According to DFT-r2SCAN, the Si_{Hf}–V_{Hf} complex in HZO (space group Pc, No. 7) (polar orthorhombic phase, Hf and Zr in alternate (001) planes, charge -4, C1 symmetry, atom: the defect's Si, with 4 O and 1 Zr as neighbours) has an ωE (stiffest axis, all other atoms clamped) of 760 cm⁻¹, a single-atom vibrational frequency along the axis of intermediate stiffness with all other atoms frozen of 604 cm⁻¹ and an Einstein wavenumber along the softest principal axis (all other atoms fixed) of 495 cm⁻¹.
At the HSE06 on r2SCAN geometries level, an O atom (bonded to 3 Ga; 3.18 Å from the defect) at an O vacancy (charge 0; the missing O was bonded to 3 Ga; nearest metals Ga at 1.6 Å, Ga at 1.7 Å, Ga at 2.1 Å, Zn at 2.8 Å and Ga at 3.0 Å) in Ga-Zn-O in the amorphous phase (Ga:Zn at. ratio 5:1) (remark: such values missed their lab check; a learned potential made the glass) shows a C_Q (e²qQ/h) of ¹⁷O of 3.86 MHz.
According to DFT-PBEsol, Gd-substituted Pbca Hf0.25Zr0.75O2 (antipolar orthorhombic), Gd/(all cations) = 6.25%, compensating O vacancy site fraction = 1.56% (stress-free, Zr23Hf7Gd2O63 SQS supercell, one configuration) (remark: not checked against measurements) has a total energy difference with respect to the polar Pca2_1 polymorph of -8.3 meV per formula unit.
At the PBEsol on HSE06 geometries level, the Hf_{Ge} defect in alpha-quartz germania (charge +1, spin 1/2, about C1 symmetry, nucleus: Ge with 4 O at 1.71 to 1.85 Å, 1.85 Å from the atom with the most spin) shows a ⁷³Ge quadrupolar coupling constant of -44.8 MHz and a Voronoi atomic spin population ρ of -0.007 electrons.
At the DFT-r2SCAN level, ZrO2:Ga,V (3.12 and 3.12 cat%, respectively) in the monoclinic P21/c phase (stress-free, Zr30GaVO64 SQS supercell, one configuration) (remark: not checked against measurements) shows an ε∞ (mean) of 4.92.
According to DD-PBE0 on HSE06 geometries, the F_{O}–Zr_{Hf} complex in monoclinic hafnia (charge 0, spin 1/2, on the O site with 3 Hf at a mean 2.08 Å, about C1 symmetry, nucleus: Hf with 7 O at 2.06 to 2.24 Å, 3.36 Å from the atom with the most spin) (remark: hardly checked against measurements for such a metal; the isotropic part lacks core polarization) has a ¹⁷⁷Hf isotropic hyperfine parameter a_iso of -8.33 MHz and a ¹⁷⁷Hf dipolar HFC A_dip (A∥ = A_iso + 2A_dip) of 2.14 MHz.
At the B2GP-PLYP-D3(BJ)//ωB97X-D3(BJ) level, the gas-phase dissociative electron attachment e⁻ + LaEt2(OH) → LaEt2⁻ (rearranged) + OH (remark: not checked against measurements) shows a thermodynamic energy threshold E_thr at 0 K of 4.76 eV.
According to r2SCAN+rVV10, the etch step F2(g) → F (on a further Ge) + F (on a further H), with the surface's Ge-Ge and Ge-H parted, which frees HF, with the surface's Ge-Ge formed (the first reaction of F2 near the Ge-Ge back bond of (*Ge)(*GeH)GeF2; once the site has reacted with 1 HF) on Ge(110) surface with each topmost Ge atom bonded to one H atom (1.36 nm² slab model) (remark: the saddle may be that of another motion) has a zero-point vibrational energy (ZPVE) correction to the barrier height from the adsorbed state of -0.01 eV and a change in zero-point energy from the separated reactants to the transition state of 0.00 eV.
At the HSE06 on r2SCAN+rVV10 geometries level, vacancy-compensated Sc-doped ZrO2 (monoclinic, P21/c) with 12.5% Sc on cation sites and 3.12% vacancies on O sites (Zr28Sc4O62 SQS supercell, one configuration, matched to the polar phase's (001) plane at +2% biaxial strain, own lowest-energy orientation) (remark: not checked against measurements; the polar phase is strongly distorted) shows an energy referenced to the polar Pca21 film of -91.2 meV per formula unit.
According to DFT-r2SCAN, O vacancy close to the Si(001)/Al2O3 interface (bottom Si(001)/a-Al2O3 interface #2, 5.3 Å into the a-Al2O3, site bonded to 3 Al) (remark: one site in one model; shallow levels aren't counted; includes a wider rearrangement of the stack; a lower structure may be missing) has a charge state of lowest formation energy with EF at the silicon valence band edge of 2 e and a stable charge state at the Si CBM of 0.00 e.
At the DFT-r2SCAN level, an H atom (neighbours In at 1.85 Å (which has 5 O); nearest O at 2.69 and 2.76 Å) at interstitial H (charge -1; as H on metal; nearest metals In at 1.9 Å, In at 2.8 Å, In at 2.8 Å, In at 3.1 Å and In at 3.5 Å) in glassy In2O3 (remark: such values missed their lab check, which had only other elements; a learned potential made the glass; usually not the lowest form at this charge) shows a ²H quadrupole coupling constant C_Q of 0.041 MHz and an EFG asymmetry parameter η of 0.16.
At the rev-vdW-DF2 level, HCl* → Cl* + H* on Mo3Si(110), Si termination, O precoverage 11.8 nm⁻² (lateral cell area: 1.35 nm²) (remark: this method missed its lab check on clean surfaces' barriers; the layer has a lower arrangement that the search missed; the surface itself rearranges) shows an energy of the activated complex relative to the reactant in the gas phase of 0.37 eV.
According to DFT-r2SCAN, an O atom (bonded to 1 In and 3 Zn; 2.71 Å from the defect) at an O vacancy holding two H (charge 0; as two H on metals; the missing O was bonded to 1 In and 2 Zn; nearest metals Zn at 2.0 Å, In at 2.1 Å, Zn at 2.3 Å, In at 3.4 Å and In at 3.4 Å) in In-Zn-O in the amorphous phase (In:Zn at. ratio 2:1) (remark: such values missed their lab check; a learned potential made the glass) has a C_Q (e²qQ/h) of ¹⁷O of -1.42 MHz and an EFG asymmetry parameter η of 0.49.
According to DFT-HSE06, Be on C's site next to O on C's site in C (space group Fd-3m) (in its lowest form at each charge) has a minimum eigenvalue of the elastic dipole tensor P(q = -1), electron chemical potential at the VBM (positive for a defect that expands the host) of 6.3 eV, a middle principal elastic dipole moment at charge -1, Fermi level at VBM (sign convention: positive expands the crystal) of 9.4 eV and a largest principal elastic dipole component, q = -1, Fermi level referenced to and set at the VBM (positive sign for lattice dilation) of 32.9 eV.
At the DFT-r2SCAN level, the N_{O}–Li_{i} complex in wurtzite zinc(II) oxide (charge 0, Cs symmetry, local vibrational mode: the 3rd highest of 6, mainly a stretch of Zn-N) (remark: its lab check passed, but had no case like this; may lie within the host's longitudinal optical band) shows a wave number within the harmonic approximation of 610 cm⁻¹ and a harmonic wavenumber after ¹⁴N → ¹⁵N isotopic substitution at the defect N atom of 595 cm⁻¹.
At the DFT-r2SCAN level, interstitial Ru at the Frank partial of interstitial type in Si (space group Fd-3m) (Burgers vector 1/3⟨111⟩, line along ⟨110⟩, fault plane (111), core structure: 5/7 ring, with every atom fourfold, one defect per 15.4 Å of line) (remark: this method missed its lab check) shows an Eb to the dislocation (q = 0, Eb > 0 attractive) of 1.19 eV.
At the DFT-r2SCAN level, vanadium at the Si position in disilicon dinitride oxide (space group Cmc2_1, No. 36) (N↑ − N↓ equivalent to 2 μB at q = -1 and 3 μB at q = -2) (remark: one charge would lose its carrier to a band; such values missed their lab check) shows an emission FWHM at 0 K for hole capture in charge state -2 of 0.59 eV.
According to ωB97M-V/C-PCM//B3LYP-D4, Si–Ge bond cleavage in Si(OH)3-GeH3 (a cluster model of SiGe) by HF together with H3O⁺ in aqueous solution (extra explicit H2O: 3, etchant: 1 mol/L, preassociated, mechanism: associative) (remark: this method missed its lab check) has a Gibbs free energy of association of the separated reactants into the reactant complex at 25 °C of 17.8 kJ/mol, a ΔG_TS1 vs. isolated reactants (Si–F bond making plus 2 H transfers, T = 25 °C) of 68.5 kJ/mol, a ΔG of the first intermediate (adduct) vs. separated reactants at 25 °C of 54.8 kJ/mol, a Gibbs energy at 25 °C of the second transition state, where the silicon–germanium bond breaks, referenced to infinitely separated reactants of 90.9 kJ/mol, a G(INT2) − G(separated reactants) at 25 °C (bond broken, new group on the center) of 81.3 kJ/mol and a ΔG of the product complex vs. separated reactants (25 °C) of -90.8 kJ/mol.
At the ωB97M-V/SMD//B3LYP-D4 level, the Si–H bond of SiH2(GeH3)–H, a SiGe cluster model, cleaved by acid hydrolysis with H3O⁺ in water (microsolvated by 3 additional H2O, c(etchant) = 1 mol/L, direct path without an adduct) (remark: this method missed its lab check; probably too high, as the hydronium must stay beside the bond) shows an electronic part (gas phase) of the Gibbs activation barrier at 25 °C of 60.1 kJ/mol, an implicit-solvent correction to the activation free energy at 25 °C of 18.0 kJ/mol, a ZPE contribution to ΔG‡ at 25 °C of 3.8 kJ/mol, a thermal correction to ΔH‡ at 25 °C (ZPE not included) of -2.8 kJ/mol and an entropy term (-TΔS) of the free energy barrier at 25 °C of 53.6 kJ/mol.
At the B3LYP-D4/C-PCM level, aqueous H2O2–NH3 oxidation of the Si–H bond of SiH2(GeH3)–H as a molecular model of SiGe (nonconcerted oxidation, 3 additional explicit H₂O, 1 M preformed etchant complex) (remark: this method missed its lab check) shows a Gibbs free energy at 25 °C of the upper point relative to the lower point (points taken from the ωB97M-V barrier) of 106.4 kJ/mol.
At the r2SCAN ΔSCF level, an O atom (neighbours Zn at 1.98 Å (which has 3 O), In at 2.09 Å (5 O), In at 2.18 Å (6 O), In at 2.18 Å (4 O); 2.59 Å from the defect) at an O vacancy holding one H (charge +1; as H on metal; the missing O was bonded to 2 In and 2 Zn; nearest metals Zn at 1.8 Å, In at 2.0 Å, In at 2.5 Å, Zn at 2.7 Å and In at 3.5 Å) in amorphous In-Ga-Zn oxide (In:Ga:Zn = 2:1:3) (remark: not checked against measurements; a learned potential made the glass; without the cell's charged background, about 0.2 eV higher per unit of positive charge) shows an EB(O 1s) − ⟨EB(O 1s, defect-free film)⟩ of 0.07 eV.
At the rev-vdW-DF2//r2SCAN+rVV10 level, the removal of one surface atom as MgBr2(g) on hydroxylated MgO(111) surface (13.1 bridging OH per nm²) after substitution of 6.6 OH per nm² with Br (A = 0.92 nm² per surface cell) (remark: not checked against measurements; a rebuilt layer, which a real surface needn't reach; an upper bound) shows an energy of removal at the most favourable site found, using surface ligands where any are needed of 1.70 eV.
At the DFT-r2SCAN level, an O atom (bonded to 3 In and 1 Zn; 2.88 Å from the defect) at an O vacancy holding one H (charge -1; as H on metal; the missing O was bonded to 3 In and 1 Ga; nearest metals Ga at 1.6 Å, In at 1.8 Å, In at 2.3 Å, In at 2.7 Å and In at 3.4 Å) in amorphous In-Ga-Zn oxide (In:Ga:Zn = 3:1:1) (remark: not checked against measurements; a learned potential made the glass; metals trap two of the electrons, and in HSE06 such forms are almost never as stable as charge +1; without the cell's charged background, about 0.2 eV higher per unit of positive charge; with the core hole its sign may differ) shows an O 1s binding energy shift without final-state effects, relative to the O average in the defect-free film of -0.06 eV and an O 1s binding energy shift without final-state effects, relative to the same atom in the absence of the defect of -0.26 eV.
At the r2SCAN ΔSCF level, an O atom (neighbours Zn at 1.88 Å (which has 4 O), Zn at 2.01 Å (4 O), In at 2.17 Å (4 O), In at 2.38 Å (4 O); 2.62 Å from the defect) at an O vacancy holding one H (charge -1; as H on metal; the missing O was bonded to 1 In, 1 Ga and 2 Zn; nearest metals Ga at 1.9 Å, Zn at 2.1 Å, In at 2.4 Å, Zn at 2.6 Å and In at 3.3 Å) in amorphous In-Ga-Zn oxide (In:Ga:Zn = 1:1:4) (remark: not checked against measurements; a learned potential made the glass; it may ionize in a larger cell; metals trap two of the electrons, and in HSE06 such forms are almost never as stable as charge +1; without the cell's charged background, about 0.2 eV higher per unit of positive charge) shows an EB(O 1s) − ⟨EB(O 1s, defect-free film)⟩ of -0.57 eV.